Computed values

Within r2SCAN, La₂Ni₃PdAs₄ (lanthanum nickel palladium arsenide) (space group No. 21) is found to have a mean Pd–neighbor distance (4 nearest neighbors) of 2.493 Å.